high-temperature tetragonal niobium oxide phosphate (-2% biaxial strain in the (001) plane) was studied in DFT-PBE (remark: without LO-TO splitting), where its ω_max(Γ) equals 1172 cm-1.

As measured, ZnS (phase not stated) has a hole mass of 0.58 m_e (300 K, zincblende and wurtzite not distinguished). Within DFT-PBE, 8H-zinc(II) sulfide is found to have a hole conductivity effective mass (directional harmonic mean) of 0.398 m_e.